Calculated properties

Compound & Space group & System & Theory & Remark & Result \\
\hline
polar orthorhombic (Pca21) Hf0.5Zr0.5O2 with Yb on 18.8% of the cation sites and compensating vacancies on 4.69% of the O sites & - & stress-free, one quasi-random Hf13Zr13Yb6O61 cell, single domain, axis 1 the long one and 3 along the polarization as counted from fluorite & PBEsol & not checked against measurements; the polar phase is strongly distorted & C11 342 GPa; C22 374 GPa; C33 374 GPa; C23 132 GPa; C13 117 GPa; C12 135 GPa \\
interstitial chlorine in low-density amorphous InGaZnO4 (5.24 g/cm³) & - & charge -1, as a chloride ion, with Cl bonded to In at 2.43 Å & r2SCAN & a learned potential made the glass & highest local vibrational mode frequency of the defect (harmonic, frozen host) 282 cm-1; Bader partial charge on that chlorine -0.67 e \\
bare Ru(0001) slab & - & reaction tBuCOOH → C5H9O2* + H* (by C-H scission; tBuCOOH = pivalic acid), cell footprint 1.01 nm², gas pressure set to 10 Pa & transition-state theory on rev-vdW-DF2//r²SCAN+rVV10 & this method missed its lab check on sticking probabilities; assumes that the H is carried off; with estimated vibrations & log10(net TOF / s⁻¹) at 150 °C, without competing reactions 2.1; log10(net TOF / s⁻¹) at 250 °C, without competing reactions 1.7; log10(net TOF / s⁻¹) at 350 °C, without competing reactions 1.4; log10(net TOF / s⁻¹) at 450 °C, without competing reactions 1.2 \\
(Gd, Ta) co-doped monoclinic HfO2 (P21/c) with 12.5% Gd and 12.5% Ta on the cation sites & - & fully relaxed, single Hf24Gd4Ta4O64 SQS & r²SCAN+rVV10 & - & ECN of O 3.3; mean interatomic distance from O to its bonded neighbors 2.128 angstrom \\
amorphous Si3N4 with 4.3 NH2 and 4.3 NH per nm² & - & surface N atom (bonded to Si, and to Mo of the adsorbate; 0.6 Å below the adsorbate-free surface's top heavy atom) beside reacted MoF6 (split into F5Mo (on N) and F (on Si)), coverage 0.86 per nm² & PBEsol ΔSCF on r²SCAN+rVV10 geometries & its lab check passed, but had no case like this; one small patch, and a learned potential made the glass; the surface is metastable, as it has a lower form; other products may be lower; less sure, as electrons probably drifted into a level that the hole pulls down & N 1s binding energy (referenced to the vacuum level of the adsorbate-free surface, calibrated to one measured line) 401.50 eV; N 1s chemical shift referenced to the substrate's own N 1s line 0.34 eV \\
C54 titanium disilicide & Fddd, No. 70 & vacancy-assisted diffusion of substitutional phosphorus on silicon sites, path: the lowest for long-range travel along one line & PBEsol & a rival form or path lies close; not checked against measurements & lowest eigenvalue of the saddle-point elastic dipole tensor relative to the orientation-averaged ground state (positive for lattice expansion) -3.0 eV; middle principal value of the elastic dipole difference between the transition state and the orientational average of the ground state, positive for expansion 2.1 eV; highest principal value of the activation elastic dipole tensor (saddle point minus orientation-averaged ground state, positive for expansion) 5.8 eV \\
adsorbed C2H2 on Pt(111) & - & - & rev-vdW-DF2 & - & zero-point energy change on adsorption (ΔZPE) 0.1 eV; total net Bader charge summed over the adsorbate atoms -0.08 e; work function change upon adsorption at one adsorbate per 1.29 nm² -0.45 eV; highest harmonic vibrational frequency of the adsorbate 3050 cm-1 \\
single gas-phase pair of neutral Be and Hf atoms & - & most stable electronic state found, E = 0 for the dissociated atoms & scalar-relativistic CCSD(T) & not checked against measurements; lacks spin-orbit coupling, which matters here & interatomic potential energy U(r) at r = 0.7 Å 156.2 eV; interatomic potential energy U(r) at r = 0.8 Å 96.16 eV; interatomic potential energy U(r) at r = 0.9 Å 59.64 eV; interatomic potential energy U(r) at r = 1 Å 37.28 eV; interatomic potential energy U(r) at r = 1.1 Å 23.68 eV; interatomic potential energy U(r) at r = 1.2 Å 15.42 eV \\
α-cristobalite SiO2(101) with 4.9 single silanols per nm² & - & Cl atom (bonded to Al; one of 5 alike) of intact adsorbed Al2Cl6, coverage 0.61 per nm² & HSE06 ΔSCF on r²SCAN+rVV10 geometries & its lab check passed, but had no case like this; partly dissociated, with a bond stretched by over 18%; at best metastable, as a reacted form is lower & Cl 2p3/2 binding energy (referenced to the vacuum level of the adsorbate-free surface, calibrated to one measured line) 205.22 eV \\
gaseous SeCl(SMe) & - & name: chloro(methanethiolato)selenium & binary-encounter-Bethe (BEB) theory on Hartree-Fock orbitals with an ωB97M-V threshold & not checked against measurements & maximum of the total ionization cross section σ_ion(E) for electron collisions 13.5 Å²; electron energy at the ionization cross section maximum 66 eV \\
Ta(CH3)3Cl2* + SiH3* → Ta(CH3)3Cl* + SiH3Cl* on TaSi2(10-12) (Si termination) & - & - & r²SCAN+rVV10//rev-vdW-DF2 & the same calculation in rev-vdW-DF2 missed its lab check; further bonds break past the saddle & E_act vs. separately adsorbed reactants 1.47 eV \\
gas-phase dissociation BCl2(SMe)⁻ → BCl(SMe)⁻ + Cl & - & - & ωB97M-V//ωB97X-D3(BJ) & not checked against measurements & dissociation energy at 0 K 4.07 eV \\
gas-phase protolysis RuCp2 + HCOOH → Ru(HCOO)Cp + CpH & - & - & r²SCAN-D4//ωB97X-D3(BJ) & the same calculation in ωB97M-V missed its lab check on activation energies; the saddle lies below the separated products & activation enthalpy at 298 K relative to the separated reactants on the singlet surface 164.3 kJ/mol \\
surface step CH2CH(CH)O* + O* → CH2CH(C)O* + OH* on the (321) face of molybdenum & - & - & harmonic transition-state theory on rev-vdW-DF2 & this method missed its lab check on barriers & log10 of the forward rate constant in site⁻¹ s⁻¹ at 200 °C and unit coverages -0.4; log10 of the forward rate constant in site⁻¹ s⁻¹ at 300 °C and unit coverages 2.0; log10 of the forward rate constant in site⁻¹ s⁻¹ at 400 °C and unit coverages 3.8; log10 of the reverse reaction rate per site in s⁻¹ at unit coverages and 300 °C 2.2 \\
gas-phase dissociative electron attachment e⁻ + IrMeCl2 → IrCl2 + CH3⁻ & - & - & r²SCAN-D4//ωB97X-D3(BJ) & not checked against measurements & thermochemical threshold at 0 K 2.49 eV \\
MFM capacitor at V = 0 (film: Pca21 Hf0.5Zr0.5O2 (001), both electrodes: TiN (111) with Ti termination) & - & 8 cation planes thick, ordered alloy, at -2% biaxial strain, rock-salt TiN strained to fit the film, abrupt single-domain model, polarization counted from cubic fluorite & PBEsol on r²SCAN+rVV10 geometries & the same calculation in r2SCAN+rVV10 missed its lab check; includes any change in the interface's bonding & switching-induced shift of the electron injection barrier (P away from minus toward the electrode) 0.37 eV \\